Simulation summary

Compound & Space group & System & Method & Remark & Result \\
\hline
PtTbC2 & Amm2 & -1% uniaxial strain along [100] & DFT-PBEsol & doubtful & density of states N(E) averaged over approximately E_F ± 0.2 eV 1.889 states/eV per atom \\
CuNi2Sb & P4/mmm & - & DFT-PBEsol & without LO-TO splitting & highest optical phonon frequency at Γ 231 cm^-1 \\
Ga2In2BAs5 & R3m & - & MACE-MPA-0 (machine-learned potential) & - & bulk modulus B 61 GPa \\
YAsO4 & P21/c & - & DFT-r2SCAN & - & hole eff. mass (directional harmonic avg.) 1.375 m_e; polycrystalline shear modulus in the Voigt-Reuss-Hill approximation 99.04 GPa; aggregate Young's modulus Y (VRH) 250.6 GPa; ν_H 0.265; longitudinal acoustic velocity (polycrystalline average) 7.352 km/s \\